Simulation summary

With GGA-PBE, we obtain for a neutral C interstitial in tetragonal WSi2 [I4/mmm] (27-atom cell) a density of states within about 0.4 eV of the Fermi level of 0.160 states/eV per atom. With RPBE, we obtain for a 2D slab of Pb₃SiC₂ a density of states within about 0.4 eV of the Fermi level of 0.345 states/eV per atom. With r²SCAN, we obtain for monoclinic Hf₄Zr₂C₅N [#8] a density of states within about 0.4 eV of the Fermi level of 0.140 states/eV per atom and an energy of mixing from Hf2ZrN3 and Hf2ZrC3 in the C2/m structure of -41.74 meV/atom. With r²SCAN, we obtain for pyrite palladium diselenide a density of states within about 0.4 eV of the Fermi level of 0.544 states/eV per atom.